{"compound": "Se hop via O-Si⁴⁺-O (Si(001)/SiO2 interface, model A, around site 21, ∠Si-O-Si 144°/139°, strain -0.1%)", "method": "r²SCAN (VASP, relaxed, spin orbit: False, test path: True)", "diffusion barrier [eV]": 0.88}
{"compound": "Si⁰ → Si²⁺ → O hop of S in Si(001)/SiO2 interface model B (entry 56, d_Si-Si = 2.36 Å, θ_Si-O-Si = 153°, strain ε = -1.5%)", "method": "r²SCAN (VASP, on a learned potential's structure)", "diffusion barrier [eV]": 3.13}